InSnTe in R-3m by r²SCAN+rVV10 → formation energy from the elements -0.28 eV atom⁻¹
magnesium aluminum sulfide Mg2Al2S5 in #164 by r2SCAN meta-GGA → formation energy from the elements -1.44 eV atom⁻¹
lithium gold oxide Li3AuO3 in #136 by r2SCAN meta-GGA → formation energy from the elements -1.50 eV atom⁻¹
Ba2NiGa in Amm2 by r²SCAN+rVV10 → formation energy from the elements -0.18 eV atom⁻¹
Fe2GeO4 in Fd-3m by r2SCAN meta-GGA → formation energy from the elements -1.55 eV atom⁻¹
barium molybdenum oxide Ba3Mo2O7 in #139 by r²SCAN0 → formation energy from the elements -2.71 eV atom⁻¹
Ca2Ni3O8 in C2/m by r²SCAN+U+rVV10 → formation energy from the elements -1.58 eV atom⁻¹
triclinic W2La2O9 by r²SCANh → formation energy from the elements -3.03 eV atom⁻¹; vs measured: formation enthalpy = -3707 kJ/mol
intermetallic Gd2RhIr in #225 by r2SCAN meta-GGA → formation energy from the elements -0.79 eV atom⁻¹
NiRuP6 in C2/m by r²SCAN+rVV10 → formation energy from the elements -0.47 eV atom⁻¹
iron aluminum silicide Fe5AlSi4 in #123 by r2SCAN meta-GGA → formation energy from the elements -0.28 eV atom⁻¹
CuAu-I ordered InGaAs2 in P-4m2 by HSE06 hybrid DFT → formation energy from the elements -0.38 eV atom⁻¹
Sc2InO in P63/mmc by r2SCAN meta-GGA → formation energy from the elements -1.82 eV atom⁻¹
CuAl5 in Cmcm by r2SCAN meta-GGA → formation energy from the elements -0.07 eV atom⁻¹
magnesium chromium oxide Mg3Cr2O7 in #36 by r²SCAN+U → formation energy from the elements -2.49 eV atom⁻¹
zirconium lead oxide Zr5Pb3O in #193 by r2SCAN meta-GGA → formation energy from the elements -0.91 eV atom⁻¹